cubic Ru (space group Fm-3m), stretched along [210], otherwise unconstrained by DFT-r2SCAN (remark: past the first instability in r2SCAN) → stored elastic energy at 20% elongation 456.3 meV/atom
hexagonal TiSi2 (space group P6222), C40 structure, uniaxial tension along [2-1-10], all other stress components relaxed by DFT-r2SCAN → stored elastic energy at 15% elongation 212.6 meV/atom, stored elastic energy at 17.5% elongation 264.3 meV/atom
tetragonal ZrO2 (space group P42/nmc), tetragonal structure, uniaxial tension along [110], other stresses relaxed by DFT-r2SCAN → stored elastic energy at 1% elongation 1.5 meV/atom, stored elastic energy at 2.5% elongation 9.2 meV/atom
cubic CdTe (space group F-43m), under hydrostatic tension by DFT-r2SCAN → stored elastic energy at 0.8% mean normal strain 2.5 meV/atom, stored elastic energy at 2% mean normal strain 14.8 meV/atom, stored elastic energy at 4% mean normal strain 55.3 meV/atom, stored elastic energy at 6% mean normal strain 116.1 meV/atom, stored elastic energy at 8% mean normal strain 192.9 meV/atom, stored elastic energy at 10% mean normal strain 282.0 meV/atom
W (space group Im-3m), ordered alloy with Cr on 1 of 16 W sites, neutral W15Cr cell of symmetry Pm-3m, in tension along [100], other stresses relaxed by DFT-r2SCAN (remark: run without spin, though a magnetic state lies lower at the highest stress) → stored elastic energy at 1% elongation 2.0 meV/atom, stored elastic energy at 2.5% elongation 12.4 meV/atom, stored elastic energy at 5% elongation 46.9 meV/atom, stored elastic energy at 7.5% elongation 99.3 meV/atom, stored elastic energy at 10% elongation 163.9 meV/atom, stored elastic energy at 12.5% elongation 233.8 meV/atom
Mo (space group Im-3m), ordered substitutional alloy with Ru occupying 1/16 of the Mo sites, neutral Mo15Ru supercell, space group Pm-3m, uniaxial tension along [100], transverse stresses relaxed by DFT-r2SCAN → stored elastic energy at 1% elongation 1.8 meV/atom, stored elastic energy at 2.5% elongation 11.1 meV/atom, stored elastic energy at 5% elongation 42.1 meV/atom, stored elastic energy at 7.5% elongation 88.5 meV/atom, stored elastic energy at 10% elongation 145.6 meV/atom, stored elastic energy at 11.2% elongation 176.7 meV/atom
rhombohedral GeTe (space group R3m), polar rhombohedral structure, in hydrostatic tension by DFT-r2SCAN → stored elastic energy at 5% mean normal strain 31.9 meV/atom, stored elastic energy at 6% mean normal strain 39.1 meV/atom